DFT results

wurtzite AlN [P6$_{3}$mc, hexagonal], C$_{N}$, neutral charge state with 1 unpaired electron
functional: r2SCAN
minimum carbon–aluminum separation r$_{min}$: 1.92 Å
k$_{stretch}$(C–Al) for the nearest Al: 12.1 eV/Å²
C–Al distance (2nd to 3rd nearest Al atoms): 1.94 Å
bond-stretching force constant between carbon and each of its 2nd to 3rd closest aluminum atoms: 9.5 eV/Å²
interatomic distance r(C–Al) to the 4th closest Al atom: 2.02 Å
C–Al stretching force constant for the 4th nearest Al atom: 4.8 eV/Å²